First-principles data

Formula, Space group, Case, Functional, Remark, Result
Rh2ZnIn, P4/mmm, on the lattice of Rh2ZnAl, r²SCAN, -, mean NN distance 2.552 Å; average distance from the In site to its 8 nearest neighbors 2.638 Å
monoclinic Mn2V, "C2/m, #12", on the lattice of VMo2, r²SCAN, doubtful, mean NN distance 2.587 Å; average distance from the Mn site to its 8 nearest neighbors 2.699 Å
trigonal VSn3S7Te, "P3m1, #156", on the lattice of Sn3ZrS7Te, rVV10, -, mean NN distance 2.613 Å; average distance from the V site to its 3 nearest neighbors 2.394 Å
trigonal Cd5CaP4, "P-3m1, #164", on the lattice of CaMg5P4, r²SCAN, -, mean NN distance 2.640 Å; average distance from the Cd site to the atoms in its nearest-neighbour shell 2.682 Å
rhombohedral InScSb2S6, "R3m, #160", "+3% biaxial strain in the (0001) plane, other dimensions held", r2SCAN+rVV10, -, mean NN distance 2.654 Å; shortest center-to-vertex distance in the Sc coordination polyhedron 2.520 Å; longest Sc–X distance (X = first-shell neighbor) 2.816 Å
rhombohedral MgGeN2, "R-3m, #166", "+3% biaxial strain in the (10-10) plane, other dimensions held", r²SCAN, -, mean NN distance 2.085 Å; shortest center-to-vertex distance in the Ge coordination polyhedron 2.034 Å; longest Ge–X distance (X = first-shell neighbor) 2.084 Å
hexagonal CuLa, "P6_3/mmc, #194", on the lattice of LaIr, r²SCAN, -, mean NN distance 2.926 Å; average distance from the Cu site to its 8 nearest neighbors 2.944 Å
tetragonal ScAg2BO4, "I-4, #82", on the lattice of Ag2AlBO4, HSE, -, mean NN distance 1.724 Å; average distance from the Sc site to its 4 nearest neighbors 1.928 Å
monoclinic Pt2S2SeTe, "Pm, #6", +1.5% shear strain between [010] and [100], r2SCAN+D3(BJ), -, mean NN distance 2.479 Å; shortest center-to-vertex distance in the S coordination polyhedron 2.436 Å; longest S–X distance (X = first-shell neighbor) 2.480 Å
CdZn2STe2, I-4m2, "+3% uniaxial strain along [001], other dimensions held", HSE, -, mean NN distance 2.593 Å; shortest center-to-vertex distance in the Cd coordination polyhedron 2.822 Å; longest Cd–X distance (X = first-shell neighbor) 2.822 Å
orthorhombic ZrSrF6, "Cmme, #67", on the lattice of BaZrF6, r²SCAN, -, mean NN distance 2.168 Å; average distance from the Sr site to its 10 nearest neighbors 2.748 Å
monoclinic Se2Br, "C2/m, #12", on the lattice of Se2Cl, r2SCAN+D3(BJ), -, mean NN distance 2.546 Å; average distance from the Br site to its 2 nearest neighbors 2.711 Å